Simulation summary

Q: What does r2SCAN+U give for VMoO₅F (P2₁, No. 4)?
A: The calculated smallest valence-to-conduction band separation at the same k-point is 2.01 eV.

Task: estimate the r2SCANh result for MoSi2 (P6222).
Answer: calculated smallest valence-to-conduction band separation at the same k-point 0.61 eV, calculated density 6.37 g cm⁻³ and energy relative to the most stable decomposition products 26 meV per atom
Measurements on MoSi2 (C11b, I4/mmm) find a density of 6.3 g/cm³.